Computed values

Within r2SCAN, H-exposed Si(001) with incorporated Sb at Δμ_H = −0.2 eV is found to have a γ of 0.517 J/m2, a clearing chemical potential of -1.06 eV, a distance to the nearest phase boundary of 0.036 eV and an energy of the segregated relative to the unsegregated state of -1.35 eV.